alpha-quartz silicon(IV) oxide (P3₂21), pair made of an O vacancy defect and C incorporated on the O sublattice, spin-polarized, total moment 1 μB at charge state +3 and 0 μB at charge state +2, not the lowest-energy structure but a metastable one at charge state +2 | HSE06 hybrid DFT (remark: one charge is never the lowest (negative U); the pair isn't bound at some charges; an unsure charge correction; one vibration describes it poorly; such values missed their lab check) | dimensionless Huang–Rhys coupling constant S for the defect relaxing in charge state +3 from its charge +2 geometry: 58 | effective phonon frequency ħΩ for charge state +3 in the +3/+2 configuration coordinate diagram: 39 meV | dimensionless Huang–Rhys coupling constant S for the defect relaxing in charge state +2 from its charge +3 geometry: 63 | effective phonon frequency ħΩ for charge state +2 in the +3/+2 configuration coordinate diagram: 28 meV | emission bandwidth at 0 K for electron capture by a center of charge +3: 0.53 eV